Calculated properties

At the TASK level, an O-vacancy defect near the Hf0.5Zr0.5O2(100) (orthorhombic)/SiO2 (amorphous) interface (2-coordinated site (all Si) in amorphous SiO2, 4.6 Å away from interface 2) (remark: one site in one model; one charge is only metastable; the same calculation in HSE06 missed its lab check) shows a transition level above valence band of orthorhombic Hf0.5Zr0.5O2 (+1/0) of -0.35 eV.